{"compound": "CuBS2", "space_group": "I-42d", "method": "DFT-r2SCAN", "average volume per atom [Å³/atom]": 14.1}